DFT results

Crystal & Space group & Theory & Remark & Result \\
\hline
β-Al0.5In0.5GaO3/β-Al1.5In0.25Ga0.25O3 on β-Ga2O3(001) & - & a dielectric-dependent hybrid+SOC & - & electron barrier from the first layer into the second 0.899 eV; theoretical first layer's gap 4.81 eV; theoretical second layer's gap 6.21 eV \\
V(100)/4H SiC(10$\bar{1}$0) interface & - & r2SCAN+rVV10 & this method failed a lab check: work of separation & work of separation 4.56 J/m² \\
SrMoO$_4$(001)/SrWO$_4$(001) interface & - & r2SCAN+rVV10 & - & work of separation 1.36 J/m²; shortest distance across 2.56 Å; interface dipole 0.00522 eV \\
tetragonal CdCaAsF & No. 129 & an estimate of the branch point (r2SCAN+rVV10) & - & height of the branch point above the valence-band top -0.28 eV \\
ZrC(100)/hexagonal La(0001) interface & - & r2SCAN+rVV10 & - & work of separation 2.11 J/m²; shortest distance across 2.60 Å; contact potential 0.720 eV \\
In0.4375Ga0.5625As/In0.3125Al0.6875As on In0.375Al0.625As(001) & - & HSE06+SOC & - & electron barrier from the first layer into the second 0.768 eV; hole barrier from the first layer into the second 0.347 eV; theoretical first layer's gap 0.719 eV; theoretical second layer's gap 1.83 eV \\
Sc$_3$InN(111)/AlN(0001)A interface & - & r2SCAN+rVV10 & this method failed a lab check: work of separation & work of separation 4.18 J/m² \\
Ru(0001)/In$_2$O$_3$(110) (bixbyite structure) & - & r2SCAN+rVV10 & this method failed a lab check: a work of adhesion's change between two substrates & work of separation 2.09 J/m²; work of adhesion (at most twice the metal's surface energy) 2.09 J/m²; contact angle 111 degrees \\